Computed values

Ag4As (space group I4/m) / DFT (r2SCAN) / states at the Fermi level per eV per atom of its element (Ag 4d): 0.059 / states at the Fermi level per eV per atom of its element (As 4s): 0.052 / states at the Fermi level per eV per atom of its element (As 4p): 0.68
MnP4O12 (space group P21) / r2SCAN+U / Curie temperature: 3.9 K / mean field temperature: 6.2 K / Curie Weiss temperature: 6.2 K / magnon bandwidth: 2.2 meV / spin wave stiffness: 5.4 meV Å² / exchange stiffness: 0.03 pJ/m
BaLaAgS3 (space group C2/m) / r2SCAN+rVV10 / mean electron mass: 0.50 m_e
Ba₂AuAl₄Si₃ (space group P4̄m2) / DFT (r2SCAN) / electrons per atom (filled shells, Ba 5p): 5.9 / band centre from the Fermi level (filled shells, Ba 5p): -13.83 eV / electrons per atom (filled shells, Au 5d): 9.6 / band centre from the Fermi level (filled shells, Au 5d): -5.34 eV / electrons per atom (filled shells, Al 3p): 2.2 / band centre from the Fermi level (filled shells, Al 3p): -4.11 eV
Ac₂ScVO₆ (space group P2₁/c) / r2SCAN+U / electron density of states mass: 2.9 m_e / effective density of conduction states at 300 K: 1.2e+20 per cm³ / distance to the next conduction band of its spin: 0.93 eV / hole mass: 16 m_e / hole density of states mass: 17 m_e / effective density of valence states at 300 K: 1.7e+21 per cm³
Cs₃KHg₂F₉ (space group P3̄m1) / hybrid DFT (HSE06) / calculated gap of one spin: 4.50 eV
KCoAsO₄ (space group R3̄) / r2SCAN+U / energy of formation: -1.70 eV/atom
Cs₂RbTlCl₄ (space group P2/m) / r2SCAN+rVV10 / electron mass (along b): 0.48 m_e / electron mass (at 5° from [101]): 0.58 m_e / electron mass (at 5° from [10−1]): 2.5 m_e